Computed values

hydroxylated α-cristobalite SiO2(101) (single silanols, 4.9 OH/nm²), band of the antisymmetric deformation of CH3 bonded to C (mixed with the scissor of CH2 bonded to C and N; 4 modes per cell) at the reacting site after the step O-SiMe3* + SiH2(NEt2)2 → O-SiH2(NEt2)* + SiMe3(NEt2) (earlier: SiMe3(NMe2) binds at O-H and loses NMe2 as HNMe2), lateral cell size 1.6 nm²; rev-vdW-DF2 (remark: not checked against measurements; the product may have lower forms); infrared intensity (per cell, field normal to the surface) 5.2 km/mol